Q: What does r2SCAN+D3(BJ)-ATM give for a sheet of MoReS4 [C2/m] (3 layers)?
A: The DOS within ~0.2 eV of EF is 0.437 states/eV per atom.

Task: estimate the PET-OMat-S (machine-learned potential) result for Co4Ru [#12] (remark: without LO-TO splitting).
Answer: maximum zone-center phonon frequency (no LO-TO splitting) 239 cm^-1

Q: What does vdW-DF2 give for the (100) surface of Ni3Sb [Pmmn] (8.6 Å film)?
A: The vacuum work function is 4.54 eV.

Task: estimate the PBEsol result for a neutral Cu vacancy (next to 8 Cu and 4 P) in Cu6PAs [P4/mmm] (32-atom cell).
Answer: average displacement of first-nearest-neighbor atoms away from the defect site -0.055 Å and maximum displacement of a host atom from its unrelaxed position 0.100 Å

Measurements on SnO (P4/nmm) find an ionisation energy of 4.65 eV (film, p-type, measured in air, photoelectron spectroscopy in air).
Q: What does LDA give for a sheet of SnO [Pmn21] (1 layer)?
A: The ionization potential is 5.67 eV.

Q: What does MACE-MPA-0 (machine-learned potential) give for the C_N defect in AlGaNAs [#156] (1-in-9 replacement)?
A: The ΔE_sub is 2.15 eV.

Task: estimate the HSEsol result for a nanosheet of GeSb2S2Te2 [#160] (2 ML) (remark: doubtful: the step to a band edge, which was taken from another method's bands, may not hold here).
Answer: calculated E_gap 0.24 eV

Task: estimate the MACE-MPA-0 (machine-learned potential) result for the P_Ge defect (site 1 of 3) in Si4Ge3Sn [#156] (1-in-12 replacement).
Answer: ΔE_sub 0.00 eV

Q: What does PBE+D3(BJ) give for selenium disulfide [#5]?
A: The atomic volume is 23.7 Å³ per atom.

Task: estimate the PBEsol result for Ga substituting for Cd (site 2 of 2) in Cd2HgTe3 [P3m1] (25% Ga).
Answer: a 4.629 Å, lattice parameter c 11.01 Å, mean distance between the dopant and its 4 nearest neighbours 2.739 Å and change in average atomic volume -0.931 %

Q: What does r2SCAN+D3(BJ) give for a sheet of In2SeS [Pm] (2 layers)?
A: The mean nearest-neighbour distance is 2.554 Å, the distance between the outermost atomic planes is 13.79 Å and the mean spacing of neighbouring layers is 8.372 Å.

Task: estimate the r2SCAN result for the (10-10) surface of MnFe2 [P-3m1] (6.8 Å film).
Answer: magnetic moment per atom 2.44 μ_B/atom